DFT results

HSE06 hybrid DFT gives the hafnium titanium chromium nitride HfTi₂Cr₂N₅ in R3m (under biaxial strain of +2.4% in the (0001) plane) a magnetic moment per atom of 0.54 Bohr magnetons per atom.
vdW-DF2 gives V₃Ti₂Se₇Te₃ in P3m1 a magnetic moment per atom of 0.21 Bohr magnetons per atom.
LDA+U predicts that the potassium manganese vanadium fluoride KMnVF₆ in P312 has a magnetic moment per atom of 0.78 Bohr magnetons per atom.
HSE06 hybrid DFT gives CsCrSb₂S₇ in C2 (all spins aligned parallel) a magnetic moment per atom of 0.27 Bohr magnetons per atom.
HSE06 hybrid DFT predicts that MgMn₄Se₂Te₃ in I4̄m2 (antiferromagnetic order between adjacent (110) planes) has a magnetic moment per atom of 0.00 Bohr magnetons per atom.
HSE06 hybrid DFT gives the chromium silver zinc sulfide Cr₄AgZnS₈ in F4̄3m a magnetic moment per atom of 0.79 Bohr magnetons per atom.
r2SCAN meta-GGA gives the Ta-Ru-Co-Ni compound TaRuCoNi in Pmmm a magnetic moment per atom of 0.38 Bohr magnetons per atom.
HSE06 hybrid DFT gives the calcium chromium oxide Ca₂CrO₄ in I4/mmm (antiferromagnetic order between adjacent (101) planes) a magnetic moment per atom of 0.00 Bohr magnetons per atom.
GGA-PBEsol predicts that the Mn-Ni-Zn compound Mn₂Ni₃Zn in P3̄m1 has a magnetic moment per atom of 1.43 Bohr magnetons per atom.
rev-vdW-DF2 gives the rhenium telluride ReTe₂ in P3̄m1 a magnetic moment per atom of 0.34 Bohr magnetons per atom.
PBE+U gives the rubidium iron aluminum fluoride RbFeAlF₆ in Imma a magnetic moment per atom of 0.00 Bohr magnetons per atom.
LDA+U predicts that the iron nickel hafnium oxide FeNiHf₂O₆ in R3 has a magnetic moment per atom of 0.60 Bohr magnetons per atom.
r2SCAN meta-GGA predicts that the Pu-Al compound PuAl₃ in Pm3̄m (under biaxial strain of +1.5% in the (001) plane) has a magnetic moment per atom of 0.00 Bohr magnetons per atom.
r2SCAN meta-GGA gives the chromium aluminum molybdenum carbide CrAl₂Mo₂C₅ in R3m a magnetic moment per atom of 0.13 Bohr magnetons per atom.
DFT-LDA gives VTiPtSe6 in P3m1 a magnetic moment per atom of 0.12 Bohr magnetons per atom.
DFT-LDA gives the titanium nitride TiN in P6̄m2 a magnetic moment per atom of 0.09 Bohr magnetons per atom.
r2SCAN meta-GGA predicts that the Eu-Cu-Al compound EuCu₂Al in R3̄m has a magnetic moment per atom of 1.81 Bohr magnetons per atom.
r2SCAN meta-GGA gives the Fe-Co-Pt compound Fe₅Co₄Pt in P4/mmm a magnetic moment per atom of 2.24 Bohr magnetons per atom.
HSE06 hybrid DFT predicts that Mn5Ge in R32 (remark: not the ground state) has a magnetic moment per atom of 3.41 Bohr magnetons per atom.
HSE06 hybrid DFT predicts that the Fe-Pt-Pd compound FePt₆Pd in Pmm2 has a magnetic moment per atom of 0.80 Bohr magnetons per atom.
DFT-LDA gives Mn₂MoS₂Se₄ in P3m1 a magnetic moment per atom of 0.23 Bohr magnetons per atom.
DFT-LDA predicts that the Fe-Ni compound Fe₇Ni₂ in P3̄m1 (under biaxial strain of +3.6% in the (0001) plane) has a magnetic moment per atom of 2.17 Bohr magnetons per atom.
r2SCAN meta-GGA gives the Hf-V-Pd compound HfVPd₁₀ in C2/m (remark: doubtful) a magnetic moment per atom of 0.00 Bohr magnetons per atom.
r2SCAN+rVV10 gives the manganese cobalt germanide Mn₂Co₃Ge in P3̄m1 (at p = 6 GPa) a magnetic moment per atom of 1.50 Bohr magnetons per atom.